First-principles data

HSE06@PBE run on Al2PAs (R3m), -1.5% biaxial strain in the (0001) plane finished: calculated band gap = 1.91 eV